Simulation summary

CaLa2Ga3 [P4/mmm, tetragonal] by BEEF-vdW (remark: without LO-TO splitting) => highest phonon wavenumber at q = 0 (without LO–TO splitting) 172 cm-1
ZrNbCO [P4/mmm] by MACE-MPA-0 (machine-learned potential) => heat of formation -1.51 eV per atom
V5Si [R-3m, rhombohedral], on the lattice of Ti5Si by hybrid DFT (HSE06) (remark: doubtful: a control may not isolate what it is meant to, or may not be quite as described; without LO-TO splitting) => highest phonon wavenumber at q = 0 (without LO–TO splitting) 367 cm-1
InAlTe3 [Cmc21, orthorhombic] by BEEF-vdW => softest optical mode frequency at q = 0 (negative if unstable) 15.34 cm-1